Computed values

Ru(0001), with a quarter layer of O in hcp hollows (2×2), surface Ru atom (bonded to H and 9 Ru, and to Si of the adsorbate; 1.1 Å below the adsorbate-free surface's top heavy atom; one of 3 alike) beside reacted trisilylamine (split into H4NSi3 (on O and Ru) and 5 × H (on Ru)), coverage 0.99 per nm² by r²SCAN ΔSCF on r²SCAN+rVV10 geometries (remark: its lab check passed, but had no case like this; other products may be lower) → core-level Ru 3d5/2 binding energy (from the Fermi level, calibrated to one measured line) 279.73 eV, core-level Ru 3d5/2 binding-energy shift (relative to the substrate's own line) -0.26 eV, initial-state part of the Ru 3d5/2 shift (relative to the substrate's own line) -0.34 eV, final-state (screening) part of the Ru 3d5/2 shift (relative to the substrate's own line) 0.08 eV